r²SCAN gives monoclinic Ag3Au2In intermetallic (space group C2/c) a CIE 1976 lightness of 85, a colour parameter a* of 2, a CIELAB b* of 5 and a C*_ab of 6.

r²SCAN gives Sc2ZrNiAu2Al3 (space group Amm2) a CIE 1976 lightness of 77, a colour parameter a* of 2, a CIELAB b* of 0.00 and a C*_ab of 2.

r²SCAN+rVV10 gives orthorhombic La5CoBi2 intermetallic (space group Pbam) a CIE 1976 lightness of 72, a colour parameter a* of 0.00, a CIELAB b* of 1 and a C*_ab of 1.

r²SCAN predicts that hexagonal Ti4SnC2Bi (space group P-6m2) has a CIE 1976 lightness of 75, a colour parameter a* of 1, a CIELAB b* of 5 and a C*_ab of 5.

r²SCAN predicts that tetragonal Ta2W intermetallic (space group I4/mmm) has a CIE 1976 lightness of 76, a colour parameter a* of 1, a CIELAB b* of 1 and a C*_ab of 1.

r²SCAN predicts that Pd3Au4Zn2 (space group C2/m) has a CIE 1976 lightness of 81, a colour parameter a* of 1, a CIELAB b* of 5 and a C*_ab of 5.

r²SCAN+rVV10 gives cubic plutonium antimonide Pu3Sb (space group Pm-3m) a CIE 1976 lightness of 78, a colour parameter a* of 0.00, a CIELAB b* of 5 and a C*_ab of 5.

r²SCAN gives tetragonal Pt5InBi intermetallic (space group P4/mmm) a CIE 1976 lightness of 85, a colour parameter a* of -2, a CIELAB b* of 5 and a C*_ab of 5.